Computed values

We ran DFT-HSE06 on a N substitutional on O neighboring a H interstitial defect in rutile germanium dioxide in P4$_{2}$/mnm, no. 136 (charge +1, spin 1/2, about Cs symmetry, nucleus: Ge with 5 O at 1.82 to 2.05 Å and 1 N at 1.90 Å, 1.9 Å from the atom with the most spin, mean of 2 alike) (remark: the isotropic part lacks core polarization) and found that its ⁷³Ge A-tensor principal component with the smallest absolute value is 20.9 MHz, its principal HFCC A(⁷³Ge), intermediate in magnitude is 21.1 MHz and its principal component of A(⁷³Ge) with the largest absolute value is 22.5 MHz.

We ran DFT-HSE06 on a lattice vacancy neighboring an O interstitial defect in germanium (at the measured lattice, charge -1, spin 1/2, about Cs symmetry, nucleus: Ge with 3 Ge at 2.46 to 2.55 Å, with the most spin) (remark: probably depends on the cell's size; sensitive to the k-mesh; the isotropic part lacks core polarization) and found that its ⁷³Ge A-tensor principal component with the smallest absolute value is -225 MHz, its principal HFCC A(⁷³Ge), intermediate in magnitude is -226 MHz and its principal component of A(⁷³Ge) with the largest absolute value is -250 MHz.